* AuGaHfO3 (space group P21/c): r²SCAN atomic volume 13.3 Å^3/atom
* Ba2 Fe1 N3 Sr1 (space group C2/m): r²SCAN formation enthalpy -0.57 eV atom⁻¹
* In1 La2 O6 Tl1 (space group P2<sub>1</sub>/c): HSE06 net magnetization 0.00 μ_B/atom
* MgWAg2 (space group P4/nmm): r²SCAN atomic volume 17.3 Å^3/atom